Task: estimate the PBEsol ΔSCF on r²SCAN+rVV10 geometries result for a surface Ta atom (bonded to 3 N, and to 2 C and Mo of the adsorbate; level with the adsorbate-free surface's top heavy atom) beside reacted Mo(CO)6 (split into C5MoO5 (on Ta) and CO (on Ta)) on bare θ-TaN(0001), ending in Ta (coverage 1.12 per nm²) (remark: its lab check passed, but had no case like this; the surface is metastable, as it has a lower form; other products may be lower).
Answer: core-level Ta 4f7/2 binding-energy shift (relative to the substrate's own line) -0.31 eV

Task: estimate the r²SCAN ΔSCF on r²SCAN+rVV10 geometries result for a Ta atom (in a molecule with no bond to the surface; bonded to 5 N) of intact adsorbed Ta(NMe2)5 on α-cristobalite SiO2(101) surface with 4.9 single silanol groups per nm² (coverage 0.61 per nm²) (remark: not checked against measurements; at best metastable, as a reacted form is lower; less sure for a transition metal in a compound).
Answer: core-level Ta 4f7/2 binding-energy shift (relative to Ta bonded to 5 N in gaseous Ta(NMe2)5) 0.05 eV, initial-state part of the Ta 4f7/2 shift (relative to Ta bonded to 5 N in gaseous Ta(NMe2)5) 0.58 eV and final-state (screening) part of the Ta 4f7/2 shift (relative to Ta bonded to 5 N in gaseous Ta(NMe2)5) -0.53 eV

Q: What does PBEsol ΔSCF on r²SCAN+rVV10 geometries give for a Ta atom (bonded to 5 N) of intact adsorbed Ta(NMe2)5 on bare NiSi(010), in the setting Pnma, whose b is the shortest axis (coverage 0.44 per nm²) (remark: not checked against measurements; the thin slab distorts; the surface is metastable, as it has a lower form; at best metastable, as a reacted form is lower; less sure for a transition metal in a compound)?
A: The core-level Ta 4f7/2 binding-energy shift (relative to Ta bonded to 5 N in gaseous Ta(NMe2)5, after adding the adsorbate-free surface's work function) is 0.58 eV.